First-principles data

Within rev-vdW-DF2, high-temperature WLa₂O₆ (ε_biax = -2.25% in the (001) plane) (remark: doubtful) is found to have an orientationally averaged effective hole mass (harmonic average) of 2.313 m_0.
Within LDA, α-PbO (space group P4/nmm) (-2% uniaxial strain along [110]) is found to have an energy difference ΔE with respect to the unstrained lattice of 3.418 meV/atom and a σ_uniaxial (tensile > 0) of -2.912 GPa.
CeRhNiSnSb (space group P4/nmm) was studied in rMS-RPBEl, where its magnetic moment equals 0.13 μ_B/atom.
Within MACE-MPA-0 (machine-learned potential), Ni₂Ir₅Ge₄ (space group #156) is found to have a formation energy of -0.08 eV per atom.
C₂H₄O₂SSe (space group #7) (pressure: 3 GPa) was studied in r²SCAN+D3(BJ) (remark: without LO-TO splitting), where its ω_max(Γ) equals 3228 cm-1.
Within r2SCAN, Au₇PdCu (space group #163) is found to have a formation energy of -0.04 eV per atom.
VTlF₈ (space group #38) was studied in PBEsol, where its photon energy at which the absorption coefficient reaches 10 μm⁻¹ equals 3.051 eV, its reflectance at 589 nm equals 13.38 %, its RI at 589 nm equals 2.153, its extinction coefficient k at 589 nm equals 0.005, its RI at 193 nm equals 1.397 and its extinction coefficient k at 193 nm equals 0.703.
Within revTPSS, RuBiO₃ (space group #221) is found to have an average DOS within approximately ±0.2 eV of the Fermi level of 0.651 states/eV per atom, a spin polarisation of the electronic states near the Fermi level of -55.77 % and a largest on-site spin moment of 0.766 μ_B.